Simulation summary

| Crystal | Case | Method | Remark | Result |
|---|---|---|---|---|
| the FeB-type TiSi(010) / 3.1 O atoms per nm² / FeB-type TiSi(010) junction | listed from the bottom up, close-packed rows parallel | LAK + Landauer transport | the same calculation in r2SCAN missed its lab check on sharp joins of pure metals; an idealized interface; a lower structure may exist | Sharvin-corrected specific resistance 2.36 fΩ m²; mean electron reflectivity 36.8 %; area-normalized Landauer conductance 0.1559 ×10¹⁵ S/m² |
| amorphous Si3N4 with 4.3 NH2 and 4.3 NH per nm² | bis(ethylcyclopentadienyl)ruthenium adsorbed on a full inhibitor layer of HCOOH (bound by HCOOH + NH2* → CHO2* + NH3; 4.3 per nm²), 1.16 nm² cell | r²SCAN+rVV10 | one patch of a glass that a learned potential made; the slab has a lower form | nearest-neighbour distance from the molecule's H to surface Si 2.98 Å; vertical distance of the precursor's Ru above the undisturbed layer's highest heavy atom 1.4 Å; net molecular charge in the adsorbed state (Bader partitioning) 0.03 e |